{"compound": "Ni₃Pt₅Si₄", "space_group": "C2", "method": "PET-OMat-S (machine-learned potential)", "G_Hill [GPa]": 48.22, "Hill Young's modulus E_H [GPa]": 132.9, "ΔE relative to the I-42m ordered structure (75% unlike pairs) [meV per atom]": 21.36, "Voigt-Reuss-Hill Poisson ratio ν_VRH": 0.378, "isotropic aggregate V_P [km/s]": 4.533, "transverse acoustic velocity v_T in polycrystalline form [km/s]": 2.008}
{"compound": "CdTeO4", "space_group": "Pmn21", "method": "DFT-PBEsol", "G_Hill [GPa]": 18.78, "Hill Young's modulus E_H [GPa]": 49.61, "Voigt-Reuss-Hill Poisson ratio ν_VRH": 0.321, "isotropic aggregate V_P [km/s]": 3.524, "transverse acoustic velocity v_T in polycrystalline form [km/s]": 1.809}
{"compound": "W2Ru5Ni", "space_group": "Amm2", "method": "MACE-MPA-0 (machine-learned potential)", "G_Hill [GPa]": 136.0, "Hill Young's modulus E_H [GPa]": 359.8, "Voigt-Reuss-Hill Poisson ratio ν_VRH": 0.323, "isotropic aggregate V_P [km/s]": 6.146, "transverse acoustic velocity v_T in polycrystalline form [km/s]": 3.144, "θ_D from elastic constants [K]": 434.4}
{"compound": "V4PbC2As", "space_group": "P-6m2", "system": "on the lattice of V4GaC2As", "method": "PET-OMat-S (machine-learned potential)", "G_Hill [GPa]": 116.0, "Hill Young's modulus E_H [GPa]": 299.0, "c11 [GPa]": 383.1, "c12 [GPa]": 160.6, "c13 [GPa]": 165.7, "c33 [GPa]": 373.8}
{"compound": "TaZrAl₄", "space_group": "F-43m", "method": "PET-OMAD-S (machine-learned potential)", "G_Hill [GPa]": 91.94, "Hill Young's modulus E_H [GPa]": 220.6, "c11 [GPa]": 251.8, "c12 [GPa]": 57.87, "c44 [GPa]": 88.72, "Voigt-Reuss-Hill Poisson ratio ν_VRH": 0.200}
{"compound": "MgAl2P2", "space_group": "P63/mmc", "method": "MACE-MPA-0 (machine-learned potential)", "G_Hill [GPa]": 34.40, "Hill Young's modulus E_H [GPa]": 89.29, "c11 [GPa]": 132.0, "c12 [GPa]": 53.32, "c13 [GPa]": 42.57, "c33 [GPa]": 122.8}
{"compound": "Cs2KAsF6", "space_group": "Fm-3m", "method": "vdW-DF3-opt1", "G_Hill [GPa]": 18.46, "Hill Young's modulus E_H [GPa]": 47.94, "c11 [GPa]": 80.42, "c12 [GPa]": 19.18, "c44 [GPa]": 13.00}
{"compound": "Hf₆C₂B", "space_group": "P-31c", "method": "SevenNet-0 (machine-learned potential)", "G_Hill [GPa]": 46.52, "Hill Young's modulus E_H [GPa]": 124.8, "highest zone-center phonon frequency of the computed cell [1/cm]": 601.7, "ΔE relative to the P-31m ordered structure (67% unlike pairs) [meV per atom]": -0.196, "Voigt-Reuss-Hill Poisson ratio ν_VRH": 0.342, "isotropic aggregate V_P [km/s]": 4.018}
{"compound": "Zr₃MoC₄", "space_group": "I4/mmm", "method": "PET-MAD-S 1.6 (machine-learned potential)", "G_Hill [GPa]": 136.5, "Hill Young's modulus E_H [GPa]": 342.7, "c11 [GPa]": 485.9, "c12 [GPa]": 116.5, "c13 [GPa]": 97.23, "c33 [GPa]": 507.6}
{"compound": "SrAg₂SiS₃Se", "space_group": "P1", "method": "MACE-MPA-0+D3(BJ) (machine-learned potential)", "G_Hill [GPa]": 19.69, "Hill Young's modulus E_H [GPa]": 52.45, "Voigt-Reuss-Hill Poisson ratio ν_VRH": 0.332, "isotropic aggregate V_P [km/s]": 4.006, "transverse acoustic velocity v_T in polycrystalline form [km/s]": 2.010, "θ_D from elastic constants [K]": 241.1}
{"compound": "Ca₅PdCd₄", "space_group": "P4/mmm", "method": "DFT-PBEsol", "G_Hill [GPa]": 15.50, "Hill Young's modulus E_H [GPa]": 41.14, "c11 [GPa]": 49.79, "c12 [GPa]": 37.32, "c13 [GPa]": 33.81, "c33 [GPa]": 48.49}
{"compound": "Nb₃Ru₄In", "space_group": "R-3m", "method": "PET-MAD-S 1.6 (machine-learned potential)", "G_Hill [GPa]": 26.97, "Hill Young's modulus E_H [GPa]": 77.09, "c11 [GPa]": 268.6, "c12 [GPa]": 161.9, "c13 [GPa]": 128.2, "c33 [GPa]": 263.9}
{"compound": "Sr2BiSbO6", "space_group": "R-3", "method": "MACE-MPA-0 (machine-learned potential)", "G_Hill [GPa]": 42.89, "Hill Young's modulus E_H [GPa]": 114.7, "c11 [GPa]": 206.7, "c12 [GPa]": 102.8, "c13 [GPa]": 72.08, "c33 [GPa]": 162.7}
{"compound": "Cd₂PbSiSb₄", "space_group": "I-42m", "method": "PET-OMat-S (machine-learned potential)", "G_Hill [GPa]": 13.35, "Hill Young's modulus E_H [GPa]": 35.73, "c11 [GPa]": 49.67, "c12 [GPa]": 30.24, "c13 [GPa]": 31.17, "c33 [GPa]": 46.47}
{"compound": "MgMnRu₂", "space_group": "R-3m", "method": "PET-OMat-S (machine-learned potential)", "G_Hill [GPa]": 70.11, "Hill Young's modulus E_H [GPa]": 186.3, "highest zone-center phonon frequency of the computed cell [1/cm]": 358.5, "Voigt-Reuss-Hill Poisson ratio ν_VRH": 0.329, "isotropic aggregate V_P [km/s]": 5.701, "transverse acoustic velocity v_T in polycrystalline form [km/s]": 2.879}
{"compound": "TiTaPt₂AlCu₃", "space_group": "Pmm2", "method": "MACE-MPA-0 (machine-learned potential)", "G_Hill [GPa]": 55.40, "Hill Young's modulus E_H [GPa]": 150.3, "Voigt-Reuss-Hill Poisson ratio ν_VRH": 0.356, "isotropic aggregate V_P [km/s]": 4.558, "transverse acoustic velocity v_T in polycrystalline form [km/s]": 2.152, "θ_D from elastic constants [K]": 295.6}